| compound | space group | system | theory | remark | result |
|---|---|---|---|---|---|
| Ni1 O3 Sc1 | Pnma | spins alternating (110) planes | HSE06 | - | net magnetic moment μ 0.00 μB/atom |
| YSc2GaC | P4/mmm | - | HSE06 | without LO-TO splitting | highest-frequency Γ mode without LO–TO splitting 480 1/cm |
| Li3 S1 Se3 V1 | R3m | - | r2SCAN | - | theoretical energy band gap 1.80 eV |
| Fe2 Ni1 W1 | P4/mmm | - | PBEsol | without LO-TO splitting | highest-frequency Γ mode without LO–TO splitting 269 1/cm |
| Cu1 Sc1 Te2 | I4̄2d | - | r2SCAN | - | theoretical minimum direct band gap 1.319 eV |
| CAl4Br6O | R3m | on the lattice of CAl4Cl6O | HSE06+D3(BJ) | - | theoretical energy band gap 2.80 eV |
| Cd4 S2 Se1 Te1 | P3m1 | -3% uniaxial strain along [0001] | Stillinger-Weber (force field) | - | strain energy per atom 6.903 meV/atom; uniaxial normal stress (compression negative) -2.653 GPa |
| Nb2Co3Cu | R-3m | -1% biaxial strain in the (10-10) plane | HSE06 | - | atomic volume 12.5 A^3/atom |
| Bi1 Ga1 Ge1 Se1 | P3m1 | - | r2SCAN+D3(BJ) | - | crystal density 6.366 g/cc; mean NN distance 2.511 angstrom; lattice parameter along the a axis 4.044 angstrom; lattice parameter c 7.925 angstrom; mean Bi-site bond distance (CN = 3) 2.686 angstrom |
| Mn1 Se2 Te2 Zn3 | Cmm2 | - | SevenNet-l3i5 (machine-learned potential) | not the ground state | E_f -0.47 eV/atom |
| Co3 Cr1 S4 | P4̄3m | +2% biaxial strain in the (001) plane | r2SCAN | - | strain energy per atom 5.787 meV/atom; mean in-plane normal stress in the tension-positive convention 2.962 GPa |
| Ag1 Pt2 | I4/mmm | - | r2SCAN | - | lattice parameter along the a axis 2.763 angstrom; lattice parameter c 12.50 angstrom; crystal density 17.33 g/cc; mean NN distance 2.763 angstrom |
| Bi4S3Te3 | Cm | - | r2SCAN+D3(BJ) | - | electron band mass 0.24 m₀ |
| Mo1 W1 | Fd3̄m | - | EAM (force field) | - | atomic volume 15.9 A^3/atom |
| Al3 Ni2 Y1 | P6/mmm | - | PBE | - | net magnetic moment μ 0.00 μB/atom |
| Hf1 O4 Pt1 | Cmmm | started as P2/m | vdW-DF-cx | doubtful: it includes the strain energy of another functional's geometry | E_f -2.15 eV/atom |
| Ca2 S1 Sb2 Sr2 | I4/mmm | - | MS1 | - | atomic volume 33.8 A^3/atom |
| Zr4MoGa3 | I4/mcm | - | HSE12s | - | N(E) within ~0.4 eV of EF 0.764 states/eV per atom |
| In3Y4BN8 | P3m1 | at 2.5 GPa | LAK | - | directionally averaged hole effective mass (harmonic mean) 4.816 m₀ |
| Cr2 Li1 O6 Y1 | Pmn2₁ | - | PBE+U | - | E_f -2.55 eV/atom |
| V₂GaC MAX phase | - | - | TASK | - | N(E) within ~0.2 eV of EF 0.556 states/eV per atom |
| Ag4CoAl5 | P4/mmm | - | PBEsol | - | N(E) within ~0.2 eV of EF 0.351 states/eV per atom; spin polarisation in the vicinity of the Fermi level -8.79 %; largest on-site spin moment 0.566 μB |
| Ni1 Ru8 | I4/mmm | - | PBEsol | - | lowest ω_opt(Γ) (< 0 if imaginary) 153.6 1/cm |
| Co3 Rh5 | P4/mmm | - | r2SCAN | doubtful | bulk modulus B0 218 GPa |